First-principles data

With optB88-vdW, we obtain for SrLaRu₂Ge₂ in P4mm (+4.5% shear strain between [100] and [001]) a density of states within about 0.2 eV of the Fermi level of 0.732 states/eV per atom.

Calculations on Mg₅Zn in Amm2 with r2SCAN yield a density of states within about 0.2 eV of the Fermi level of 0.316 states/eV per atom.

Calculations on Nb₂Cu in I4/mcm with PBEsol yield a density of states within about 0.2 eV of the Fermi level of 0.889 states/eV per atom.

With PBEsol, we obtain for Ti₅In in Cmmm (-0.75% uniaxial strain along [010]) a density of states within about 0.2 eV of the Fermi level of 1.346 states/eV per atom, an energy relative to the unstrained cell of 0.201 meV/atom and a uniaxial stress, positive in tension of -0.324 GPa.